{"compound": "Mg2IrCu", "space_group": "P4/mmm", "method": "r2SCAN", "quadrupole coupling size (Ir) [MHz]": 314, "highest NQR line (Ir) [MHz]": 157}
{"compound": "Rb3TlO2 (rubidium thallium oxide)", "space_group": "#59", "method": "r2SCAN+rVV10 shifted to the HSE06 gap", "direct absorption at 589 nm [per μm]": 5.1}
{"compound": "SrGa2O4 (strontium gallium oxide)", "space_group": "#14", "system": "Ga-site vacancy, site 4e, (x, y, z) = (0.35, 0.14, 0.57), μ limit with the lowest defect E_form", "method": "r2SCAN with HSE06 band edges", "remark": "further charges may be stable", "formation energy with Fermi level at valence band top (charge +2) [eV]": 2.01, "formation energy with Fermi level at valence band top (charge +1) [eV]": 3.06, "formation energy with Fermi level at valence band top (charge 0) [eV]": 4.66, "formation energy with Fermi level at valence band top (charge -1) [eV]": 6.46, "formation energy with Fermi level at valence band top (charge -2) [eV]": 9.40, "formation energy with Fermi level at valence band top (charge -3) [eV]": 12.06}
{"compound": "SrRhIrO6 (strontium rhodium iridium oxide)", "space_group": "#149", "method": "r2SCAN shifted to the HSE06 gap", "refractive index at long wavelengths": 3.61, "electronic permittivity": 13.9, "refractive index at 589 nm": 2.17, "birefringence at long wavelengths": 2.242, "birefringence at 589 nm": 1.089, "onset of direct absorption at 1 per μm [eV]": 1.02}